Simulation summary

formula  symmetry  case  method  remark  result
Sr3GeO(100) surface  Pnma  7.1 Å thick film  r²SCAN  -  calculated band gap 0.25 eV
AgCu(100) surface  P4/nmm  5.7 Å thick film  r²SCAN  -  surface energy 1.33 J/m²
VRuCoPt  Pmmm  neutral Pt vacancy, 32-atom cell  HSE  -  density of states within about 0.4 eV of the Fermi level 0.436 states/eV per atom
VSe2  -  I-on-Se substitution (I_{Se}) in a sheet, I doping level: 12.5%  PBEsol+SOC  doubtful  work function 4.95 eV
Ni2AgCuAl6(11-20) surface  P3m1  6.2 Å thick film  r²SCAN  -  calculated band gap 0.00 eV
Ba2VO4  I4/mmm  (001) surface, 13.3 Å film  r²SCAN  -  surface energy 0.36 J/m²
BaSiTe3(100) surface  P-1  16.9 Å thick film  GGA-PBEsol  -  electron affinity 3.43 eV
CaFeSn3  I4mm  -  MACE-MPA-0 (machine-learned potential)  -  formation energy -0.18 eV per atom